## ScNi<sub>5</sub> (P6/mmm)
r2SCAN results
shear modulus: 86 GPa
Young's modulus E: 222 GPa

## NdAuGa<sub>3</sub> (I4mm)
r2SCAN results
remark: 4f moments left out
total magnetic moment per atom: 0.00 μ_B/atom

## HfFeP(210) (Pnma), no spin
r2SCAN+rVV10 results
specific surface energy: 2.47 J/m^2

## SrCuHf<sub>7</sub>O<sub>16</sub> (P1)
PBE0 results
E<sub>f</sub>: -3.33 eV per atom

## Ba<sub>3</sub>Ag<sub>4</sub>Bi<sub>4</sub> (Immm)
r2SCAN results
E<sub>f</sub>: -0.63 eV per atom

## Bi4Ta2O11 (P-1)
r2SCAN, of the electrons alone, at long wavelengths results
double refraction: 0.085
real part of the refractive index: 2.380

## Zr<sub>5</sub>O<sub>2</sub>N<sub>5</sub> (C2/m)
r2SCAN results
elongation of the Wulff polyhedron: 1.01
Wulff shape flatness: 1.229
area fraction of the dominant facet family in the Wulff shape: 23 %
mean surface energy of the equilibrium morphology: 1.58 J/m^2
energy of formation for a particle 5 nanometres in size: -2.116 eV per atom
equilibrium morphology sphericity: 0.91

## CoNi<sub>2</sub> (Immm)
r2SCAN results
mean formation energy of a set of vacancies: 1.73 eV

## ZrPtGa(112) (Pnma)
r2SCAN results
specific surface energy: 1.73 J/m^2

## Cu<sub>2</sub>HgIn<sub>2</sub>S<sub>5</sub> (Cm)
HSE06+D3 results
V/N: 21.4 Å³ per atom

## Sr2Pt7AlP3 (I-4m2)
r2SCAN results
shear modulus: 50 GPa
Young's modulus E: 137 GPa

## Au4In3Sb (Pmm2)
r2SCAN results
calculated band gap E<sub>g</sub>: 0.00 eV

## BaNb<sub>4</sub>O<sub>6</sub> (P4/mmm)
r2SCAN results
shear modulus: 121 GPa
Young's modulus E: 303 GPa

## ScSbS<sub>3</sub> (Pnma)
HSE06 results
calculated E<sub>g</sub> (direct): 2.19 eV
calculated E<sub>g</sub> (with SOC): 2.07 eV

## GeTe2 (P-3m1), (11-22) surface
r2SCAN+rVV10 results
remark: perhaps lowered by a distortion
specific surface energy: 0.34 J/m^2

## dolomite-type SrSn(BO<sub>3</sub>)<sub>2</sub>
G₀W₀@r2SCAN (with r2SCAN's spin-orbit coupling added) results
calculated minimum direct band gap (G0W0+SOC): 7.44 eV
calculated energy of the minimum direct gap above E<sub>g</sub> in G₀W₀ with SO coupling: 0.52 eV